Ti₅WC₆ (No. 12) was studied in r2SCAN, where its wavelength of the reflectance dip equals 740 nm and its R at the reflectance dip equals 36 %.
Within r2SCAN, Ba2PtRhN2 (Pmmm) is found to have a wavelength of the reflectance dip of 520 nm and a R at the reflectance dip of 28 %.
Cs3Ag2I7 (I4/mmm) was studied in r2SCAN+rVV10, where its wavelength of the reflectance dip equals 530 nm and its R at the reflectance dip equals 2 %.
La₂PtTe (No. 194) was studied in r2SCAN+rVV10, where its wavelength of the reflectance dip equals 560 nm and its R at the reflectance dip equals 23 %.
Within r2SCAN+rVV10, 1T-zirconium ditelluride is found to have a wavelength of the reflectance dip of 480 nm and a R at the reflectance dip of 23 %.
TaIr (No. 51) was studied in r2SCAN, where its wavelength of the reflectance dip equals 690 nm and its R at the reflectance dip equals 50 %.
Within r2SCAN, NiAlSn (No. 216) is found to have a wavelength of the reflectance dip of 660 nm and a R at the reflectance dip of 27 %.
Within r2SCAN, Ca5Ir2Bi (I4/mcm) is found to have a wavelength of the reflectance dip of 580 nm and a R at the reflectance dip of 34 %.
Within r2SCAN, Sc₃IrSi₃ (No. 12) is found to have a wavelength of the reflectance dip of 560 nm and a R at the reflectance dip of 41 %.
Within r2SCAN+rVV10, InSn₂Bi (No. 123) is found to have a wavelength of the reflectance dip of 580 nm and a R at the reflectance dip of 78 %.
Within r2SCAN, BiInNbO₆ (No. 102) is found to have a wavelength of the reflectance dip of 460 nm and a R at the reflectance dip of 14 %.
Within r2SCAN, PdAuGa4 (I41/amd) is found to have a wavelength of the reflectance dip of 520 nm and a R at the reflectance dip of 53 %.
La₈NSe₄S₃ (No. 166) was studied in r2SCAN+rVV10, where its wavelength of the reflectance dip equals 530 nm and its R at the reflectance dip equals 10 %.
Within r2SCAN, ordered Sc₁.₅Al₀.₅N (No. 194) is found to have a wavelength of the reflectance dip of 700 nm and a R at the reflectance dip of 43 %.
HfTiMnCo (No. 216) was studied in r2SCAN, where its wavelength of the reflectance dip equals 670 nm and its R at the reflectance dip equals 52 %.
Within r2SCAN, Cu₂SnSeS₂ (No. 36) is found to have a wavelength of the reflectance dip of 490 nm and a R at the reflectance dip of 23 %.
TiAu₄Al (No. 65) was studied in r2SCAN, where its wavelength of the reflectance dip equals 480 nm and its R at the reflectance dip equals 46 %.
CaRuGe (No. 129) was studied in r2SCAN, where its wavelength of the reflectance dip equals 480 nm and its R at the reflectance dip equals 37 %.
Ca2Sc2Sn2O (I4/mmm) was studied in r2SCAN, where its wavelength of the reflectance dip equals 550 nm and its R at the reflectance dip equals 37 %.
Within r2SCAN, Mg₆Ni₂Sn (No. 71) is found to have a wavelength of the reflectance dip of 570 nm and a R at the reflectance dip of 63 %.
Within r2SCAN, LaAg₂Al₄Si (No. 129) is found to have a wavelength of the reflectance dip of 500 nm and a R at the reflectance dip of 50 %.
Ba8Bi4O3 (I4/mmm) was studied in r2SCAN+rVV10, where its wavelength of the reflectance dip equals 420 nm and its R at the reflectance dip equals 25 %.
Within r2SCAN, Hf₂TaAl (No. 123) is found to have a wavelength of the reflectance dip of 610 nm and a R at the reflectance dip of 46 %.
Within r2SCAN, Y₃Mg₃NiPt₂ (No. 189) is found to have a wavelength of the reflectance dip of 690 nm and a R at the reflectance dip of 52 %.